When CaLaCd2 [Fm-3m] is calculated with mBEEF, the formation energy is -0.45 eV atom⁻¹.